Computed values

SiO2(101) (α-cristobalite, 4.9 single silanols/nm²), band of the rock of CH3 bonded to Si (the higher in wavenumber of 2 such; 2 modes per cell) at the reacting site after the step O-H* + SiMe3(NEt2) → O-SiMe2(NEt2)* + CH4, 1.6 nm² cell
functional: r²SCAN+rVV10
remark: not checked against measurements; the product may have lower forms
IR intensity per cell with the field normal to the surface: 26 km/mol

otherwise hydrogen-terminated Si(110) surface, band of the bend of SiH bonded to three Si (mixed with the bend of SiH bonded to Ge and two Si; 4 modes per cell) beside the reacting site before the step SiH2Cl2(g) → SiH2Cl* + Cl* (at two bonded surface atoms (bare Si and bare Ge)), 1.3 nm² cell
functional: r²SCAN+rVV10
remark: not checked against measurements
IR intensity per cell with the field normal to the surface: 2.0 km/mol